First-principles data

With r2SCAN on r2SCAN+rVV10 geometries, we obtain for a surface O atom (bonded to Zr, and to Hf of the adsorbate; accepting an H bond from O; 0.4 Å above the adsorbate-free surface's top heavy atom) beside the adsorbed product of the step O-H* + Hf(NMe2)4 → O-Hf(NMe2)3* + HNMe2 on OH-terminated m-ZrO2(-111) (4.5 bridging OH nm⁻²) (adsorbate coverage of 0.75 per nm²) (remark: the product may have lower forms) a ground-state partial charge on O from Bader analysis of -1.24 e and a Bader charge of O with the core hole (hole charge included) of -0.75 e.
Calculations on an O atom (in CH3O; bonded to C, and to Hf of the surface; accepting 2 H bonds from O) of reacted SiMe3(OMe) (split into C3H9Si (on O) and CH3O (on Hf)) on hydroxylated monoclinic HfO2 (-111) facet with 2.3 terminal OH and 2.3 μ-OH groups per nm² (adsorbate coverage of 0.76 per nm²) with r2SCAN on r2SCAN+rVV10 geometries (remark: other products may be lower) yield a ground-state partial charge on O from Bader analysis of -1.25 e, a Bader charge of O with the core hole (hole charge included) of -0.73 e and a Bader electron gain ΔN of the adsorbate in response to core ionization (overestimates the transferred charge) of 0.24.
Calculations on a surface O atom (bonded to Si, and to Hf of the adsorbate; 0.3 Å below the adsorbate-free surface's top heavy atom; one of 2 alike) beside the adsorbed product of the step O-H* + O-Hf(OH)3* → (O)2Hf(OH)2* + H2O (earlier: HfCl4 binds at O-H and loses Cl as HCl, then H2O replaces the grafted group's Cl with OH, releasing HCl (three times)) on SiO2 (amorphous, 4.1 surface OH per nm²) (adsorbate coverage of 0.69 per nm²) with r2SCAN on r2SCAN+rVV10 geometries (remark: one small patch, and a learned potential made the glass; the surface is metastable, as it has a lower form; the product may have lower forms) yield a ground-state partial charge on O from Bader analysis of -1.48 e, a Bader charge of O with the core hole (hole charge included) of -0.83 e and an initial-state O 1s CLS range over like atoms (max − min) of 0.12 eV.
Calculations on a vacancy of La next to interstitial H in rhombohedral LaAlO3 (R-3c) (charge -2, atom: O with 2 Al at 1.87 Å and 3 La at 2.54 to 2.66 Å, 2.7 Å from the defect) with r²SCAN yield a ground-state q_Bader(O) of -1.56 e and a defect-induced change in the Bader charge on oxygen of -0.01 e.
With r2SCAN on r2SCAN+rVV10 geometries, we obtain for an O atom (in CHO2; bonded to C, and to Al of the surface) of reacted HCOOH (split into CHO2 (on Al) and H (on O)) on Al2O3 (amorphous, 7.2 surface OH per nm²) (adsorbate coverage of 0.90 per nm²) (remark: one small patch, and a learned potential made the glass; the surface is metastable, as it has a lower form; other products may be lower) a ground-state partial charge on O from Bader analysis of -1.34 e, a Bader charge of O with the core hole (hole charge included) of -0.75 e and a Bader electron gain ΔN of the adsorbate in response to core ionization (overestimates the transferred charge) of 0.12.
Calculations on Ti_Ga in IGZO (P2/m, No. 10) (net charge +1, row-wise ordering of Ga and Zn atoms) with r²SCAN yield an atoms-in-molecules (AIM) charge of one oxygen atom 1.8 Å from the defect's center of -1.22 e, an O Bader charge (mean of 3 atoms, 1.9 Å from defect centre) of -1.26 e, an atoms-in-molecules (AIM) charge of one oxygen atom 2.2 Å from the defect's center of -1.31 e, an atoms-in-molecules (AIM) charge of one gallium atom 3.2 Å from the defect's center of 1.91 e, a Zn Bader charge (mean of 6 atoms, 3.3 Å from defect centre) of 1.33 e and a Ga Bader charge (mean of 2 atoms, 3.3 Å from defect centre) of 1.93 e.
With r2SCAN on r2SCAN+rVV10 geometries, we obtain for an O atom (in C5CrO5; bonded to C; one of 3 alike) of reacted Cr(CO)6 (split into C5CrO5 (on Ru) and CO (on Ru)) on Ru(0001)-(2×2) with 0.25 ML of O in hcp sites (adsorbate coverage of 0.99 per nm²) (remark: other products may be lower) a ground-state partial charge on O from Bader analysis of -1.12 e, a Bader charge of O with the core hole (hole charge included) of -0.71 e, a Bader electron gain ΔN of the adsorbate in response to core ionization (overestimates the transferred charge) of 0.88 and an initial-state O 1s CLS range over like atoms (max − min) of 0.20 eV.
With r²SCAN, we obtain for an O atom (bonded to 3 Hf at 1.97 to 2.08 Å; 4.1 Å into the amorphous HfO2 from the electrode's outer plane) in a stack of non-crystalline HfO2 confined between the (001) faces of two Ti3AlC electrodes (remark: one small model of the interface; the stack's own moments are left out) a Bader partial charge q of oxygen (ground state) of -1.28 e and a change in the atom's electron count on creating its core hole, for bands within about 1 eV of the Fermi level of 0.00.
Calculations on an O atom (bonded to Si and Ti of the surface) of adsorbed atomic O on bare C54-TiSi2(001) (coverage 0.64 per nm²) with r2SCAN on r2SCAN+rVV10 geometries (remark: the thin slab distorts; the surface is metastable, as it has a lower form) yield a ground-state partial charge on O from Bader analysis of -1.43 e, a Bader charge of O with the core hole (hole charge included) of -0.91 e and a Bader electron gain ΔN of the adsorbate in response to core ionization (overestimates the transferred charge) of 0.48.
With r²SCAN, we obtain for an O atom (bonded to 4 Hf at 2.03 to 2.54 Å; 0.2 Å from the defect's centre; 4.2 Å into the amorphous HfO2 from the electrode's outer plane) at an O vacancy (4.2 Å into the amorphous HfO2 from the electrode's outer plane) in a stack of amorphous HfO2 film with TiN(001) top and bottom electrodes and 5.2 × 10¹⁴ cm⁻² of extra oxygen (remark: one small model of the interface; the stack has a lower, rebuilt form; includes a wider rearrangement of the stack; atoms move off their sites; the defect has rebonded away from its first site) a Bader partial charge q of oxygen (ground state) of -1.35 e and a change in the atom's electron count on creating its core hole, for bands within about 1 eV of the Fermi level of 0.00.
Calculations on V_O in cubic scandia (Ia-3, No. 206) (charge 0, atom: O with 4 Sc at 2.10 to 2.14 Å, 2.7 Å from the defect) with r²SCAN (remark: leaves out electrons in basins with no nucleus) yield a ground-state q_Bader(O) of -1.40 e and a defect-induced change in the Bader charge on oxygen of -0.02 e.
Calculations on a vacancy of Mg next to a vacancy of O in MgO (Fm-3m) (charge 0) with r²SCAN yield an O Bader charge (mean of 4 atoms, 2.5 Å from defect centre) of -1.64 e, a Mg Bader charge (mean of 4 atoms, 2.5 Å from defect centre) of 1.65 e, a Mg Bader charge (mean of 2 atoms, 3.1 Å from defect centre) of 1.67 e, an atoms-in-molecules (AIM) charge of one oxygen atom 3.3 Å from the defect's center of -1.64 e, an atoms-in-molecules (AIM) charge of one magnesium atom 3.3 Å from the defect's center of 1.65 e and a Mg Bader charge (mean of 4 atoms, 3.7 Å from defect centre) of 1.67 e.